Simulation summary

| compound | space group | system | functional | result |
|---|---|---|---|---|
| tetragonal In₂SnTe | I4̄2d | at 300 kelvin | r²SCAN+rVV10 | a-axis κph within one 100 nm crystallite 2.1 W m-1 K-1; b-axis lattice thermal conductivity of a single 100 nm grain 2.1 W m-1 K-1; intragrain lattice thermal conductivity along c for a grain size of 100 nm 1.8 W m-1 K-1 |
| orthorhombic MgNiGe | Pnma | - | r2SCAN meta-GGA | average linear TEC at T = 100 K 8.4 ×10⁻⁶ K⁻¹; average linear TEC at T = 200 K 12.9 ×10⁻⁶ K⁻¹; average linear TEC at T = 300 K 14.2 ×10⁻⁶ K⁻¹; average linear TEC at T = 400 K 14.7 ×10⁻⁶ K⁻¹; average linear TEC at T = 500 K 14.9 ×10⁻⁶ K⁻¹; average linear TEC at T = 700 K 15.2 ×10⁻⁶ K⁻¹ |
| SrGa2Si2O8 | P21/c | at 300 K | r2SCAN meta-GGA | median mean free path of heat-carrying phonons 36 nm; median velocity of the phonons responsible for heat conduction 2.7 km s⁻¹; median τ of heat-carrying phonons 13 ps |
| hexagonal WMoTe₂S₂ | P6̄m2 | at 300 kelvin | r²SCAN+rVV10 | median mean free path of heat-carrying phonons 180 nm; median velocity of the phonons responsible for heat conduction 2.5 km s⁻¹; median τ of heat-carrying phonons 50 ps |